crystal; space group; case; functional; remark; result
hexagonal YAu3Sc2O6; P63/mcm; -; HSE06; -; net magnetization 0.0 Bohr magnetons per atom
(0001) trigonal Ti2AgC surface; P-3m1; -; r2SCAN; on (0001), next to Ag; "dissociative adsorption barrier of gas-phase H2O (r2SCAN) 1.21 eV; energy barrier for H2O dissociation from the molecularly adsorbed state (r²SCAN) 1.49 eV; ETS for H2O dissociation in r2SCAN 1.21 eV"
CsBa4Nb13O22; I4mm; -; r2SCAN; -; "mean surface energy of the equilibrium morphology 0.38 J/m^2; Wulff area fraction of the main facet family 80 %; flatness of the Wulff construction 7.78; elongation of the equilibrium morphology 1; Wulff shape sphericity Ψ 0.49; formation energy of a 5-nanometer particle -2.604 eV per atom"
tetragonal TmCoGa5; P4/mmm; H at an interstitial site; r2SCAN; 4f moments left out; "binding energy Eb of one inserted H atom -0.63 eV; volume change on inserting one H atom 3.4 Å3; change in total magnetization of the cell upon insertion of one H atom 0.00 μ_B"
(001) orthorhombic Er2RhSi3 surface; Fddd; -; r2SCAN; -; work function 2.3 eV
BiGaO4; P2/c; -; HSE06; -; calculated direct band gap 1.18 eV
orthorhombic KFeSi4O10; P21212; -; r²SCAN+U; -; average volume per atom 14 Å^3/atom
alpha-Cu3V2O8; P-1; -; r²SCAN+U+rVV10; -; "G 35 GPa; elastic modulus (E) 92 GPa"